When As substituting for Si (site 2 of 3) in WGeSi (Fmm2) (1 in 12) is calculated with hybrid DFT (HSE06), the density of electronic states g(E) within roughly 0.4 eV on either side of the Fermi level is 0.139 states/eV per atom.

We ran DFT (r2SCAN) on the point defect Sn_In (site 6 of 6) in IrIn6Se2S (P1, No. 1) (doped with 16.7% tin) (remark: doubtful: the average over energy may be far from the value at the Fermi level itself, and can even change the other way) and found that its density of electronic states g(E) within roughly 0.4 eV on either side of the Fermi level is 0.119 states/eV per atom.

We ran MS-B86bl on the neutral point defect Hf_Rh in Ti2Ni-type Hf2Rh (simulation box of 24 atoms) and found that its density of electronic states g(E) within roughly 0.4 eV on either side of the Fermi level is 0.849 states/eV per atom.

We ran DFT (r2SCAN) on V5Ga3 (I-4m2, No. 119) and found that its density of electronic states g(E) within roughly 0.4 eV on either side of the Fermi level is 0.664 states/eV per atom.

When the point defect Mn_Fe in Fe2CoPtNi8 (P2/m, No. 10) (1 in every 4 substituted) is calculated with HISS, the density of electronic states g(E) within roughly 0.4 eV on either side of the Fermi level is 0.244 states/eV per atom, the DOS spin polarization near EF is -30.70 %, the total magnetization of the cell is 32.24 μ_B and the largest local spin magnetic moment μ_spin is 4.033 μ_B.

When the point defect Au_Ir (site 4 of 4) in 9M-BaIrO3 (1 in every 6 substituted) is calculated with DFT (r2SCAN), the density of electronic states g(E) within roughly 0.4 eV on either side of the Fermi level is 0.365 states/eV per atom, the DOS spin polarization near EF is -31.39 %, the total magnetization of the cell is 3.96 μ_B and the largest local spin magnetic moment μ_spin is 0.693 μ_B.

When the point defect P_S (4-fold site) in Sc3S4 (Cmmm, No. 65) (doped with 25% phosphorus) is calculated with hybrid DFT (HSE06), the density of electronic states g(E) within roughly 0.4 eV on either side of the Fermi level is 0.099 states/eV per atom.

When niobium-site vanadium in NbWSi3C5 (P3m1, No. 156) (1 in every 4 substituted) is calculated with DFT (PBEsol), the density of electronic states g(E) within roughly 0.4 eV on either side of the Fermi level is 0.318 states/eV per atom.

We ran DFT (LDA) on the point defect Ag_Ir in Mg3Ir3ZnGa2 (P-62m, No. 189) (1 in every 9 substituted) and found that its density of electronic states g(E) within roughly 0.4 eV on either side of the Fermi level is 0.306 states/eV per atom.

When TiCuGeSi (P4/nmm, No. 129) is calculated with EV93, the density of electronic states g(E) within roughly 0.4 eV on either side of the Fermi level is 0.450 states/eV per atom.

We ran HLE17 on the neutral point defect Ni_Al (9-fold site) in La3NiAl5 (P31m, No. 157) (simulation box of 27 atoms) and found that its density of electronic states g(E) within roughly 0.4 eV on either side of the Fermi level is 1.003 states/eV per atom.

When the point defect Ni_Ti in Ti4Co7Ge6 (Im-3m, No. 229) (doped with 12.5% nickel) is calculated with DFT (r2SCAN), the density of electronic states g(E) within roughly 0.4 eV on either side of the Fermi level is 0.576 states/eV per atom.

We ran hybrid DFT (HSE06) on the neutral point defect V_Ti (site 1 of 4) in Ti9NbZn2 (P4/mmm, No. 123) (simulation box of 24 atoms) (remark: doubtful: the average over energy may be far from the value at the Fermi level itself, and can even change the other way) and found that its density of electronic states g(E) within roughly 0.4 eV on either side of the Fermi level is 0.895 states/eV per atom.

When a neutral Ni-on-Pd antisite (next to 4 Ni and 8 Pd) in Pd3Ni (P4/mmm) (32-atom cell) is calculated with DFT (PBEsol), the density of electronic states g(E) within roughly 0.4 eV on either side of the Fermi level is 1.461 states/eV per atom, the DOS spin polarization near EF is -40.74 %, the total magnetization of the cell is 14.23 μ_B and the largest local spin magnetic moment μ_spin is 0.908 μ_B.

We ran vdW-DF-cx on the neutral point defect V_Ir in Y3Ir2NiAl3 (P31m, No. 157) (simulation box of 27 atoms) and found that its density of electronic states g(E) within roughly 0.4 eV on either side of the Fermi level is 0.656 states/eV per atom.

When Sr2MgIr4Sn3 (P-4m2, No. 115) is calculated with DFT (r2SCAN), the density of electronic states g(E) within roughly 0.4 eV on either side of the Fermi level is 0.391 states/eV per atom.

We ran r²SCAN+rVV10 on the point defect Ni_Co (next to 6 Co) in TiTa3Co7Cu (P3m1, No. 156) (1 in every 21 substituted) (remark: doubtful) and found that its density of electronic states g(E) within roughly 0.4 eV on either side of the Fermi level is 1.024 states/eV per atom, its DOS spin polarization near EF is -6.07 %, its total magnetization of the cell is 30.66 μ_B and its largest local spin magnetic moment μ_spin is 1.640 μ_B.

When the point defect Y_Sr in SrAg4Zn (P3m1, No. 156) (1 in every 9 substituted) is calculated with hybrid DFT (HSE06), the density of electronic states g(E) within roughly 0.4 eV on either side of the Fermi level is 0.350 states/eV per atom.

When MoIr3 (P63/mmc) is calculated with DFT (LDA), the density of electronic states g(E) within roughly 0.4 eV on either side of the Fermi level is 0.629 states/eV per atom.

When Pt3PdTe8 (C2/m) is calculated with hybrid DFT (HSE06) (remark: doubtful: the cells may differ in a second way, such as a distortion that only some of them made, so their differences needn't come from the stated change), the density of electronic states g(E) within roughly 0.4 eV on either side of the Fermi level is 0.270 states/eV per atom.

When a neutral Ti vacancy (site 2 of 2) in Zr2Ti4MoN7 (P-1) (42-atom cell) is calculated with HSEsol, the density of electronic states g(E) within roughly 0.4 eV on either side of the Fermi level is 0.297 states/eV per atom.

When NbVP (P31m, No. 157) is calculated with DFT (LDA), the density of electronic states g(E) within roughly 0.4 eV on either side of the Fermi level is 0.645 states/eV per atom.

We ran r²SCAN+D3(BJ) on Mo substituting for V in a sheet of VSe5 (1 in 6) (remark: doubtful) and found that its density of electronic states g(E) within roughly 0.4 eV on either side of the Fermi level is 0.318 states/eV per atom.

When the neutral point defect V_Ge in NaAuGe (Imm2, No. 44) (simulation box of 24 atoms) is calculated with DFT (PBEsol), the density of electronic states g(E) within roughly 0.4 eV on either side of the Fermi level is 0.310 states/eV per atom.

When the neutral point defect V_Ge in Nb4B2SnGe (P-6m2, No. 187) (simulation box of 32 atoms) is calculated with hybrid DFT (HSE06), the density of electronic states g(E) within roughly 0.4 eV on either side of the Fermi level is 0.409 states/eV per atom.

We ran r²SCAN+rVV10 on the point defect Au_V in L12 VIr3 (1 in every 8 substituted) and found that its density of electronic states g(E) within roughly 0.4 eV on either side of the Fermi level is 0.649 states/eV per atom.

When the point defect As_Si (site 3 of 5) in W3Mo2Si10 (I4/mmm, No. 139) (doped with 5% arsenic) is calculated with optB88-vdW, the density of electronic states g(E) within roughly 0.4 eV on either side of the Fermi level is 0.163 states/eV per atom.

We ran DFT (PBEsol) on the neutral point defect V_Ag (site 6 of 6) in BaAg10Zn2 (P-1, No. 2) (simulation box of 26 atoms) and found that its density of electronic states g(E) within roughly 0.4 eV on either side of the Fermi level is 0.331 states/eV per atom.

When Ga substituting for Al (10-fold site) in FeAl3Si2 (Pbcn) (1 in 12) is calculated with DFT (LDA), the density of electronic states g(E) within roughly 0.4 eV on either side of the Fermi level is 0.260 states/eV per atom.

We ran DFT (PBEsol) on the point defect Lu_Sc in ScTi3 (P63/mmc, No. 194) (1 in every 6 substituted) and found that its density of electronic states g(E) within roughly 0.4 eV on either side of the Fermi level is 1.256 states/eV per atom.

When Rh15IrPt20 (Cm) is calculated with hybrid DFT (HSE06), the density of electronic states g(E) within roughly 0.4 eV on either side of the Fermi level is 1.139 states/eV per atom.

We ran MS-B86bl on Mo7RuN8 (P3m1, No. 156) and found that its density of electronic states g(E) within roughly 0.4 eV on either side of the Fermi level is 0.359 states/eV per atom.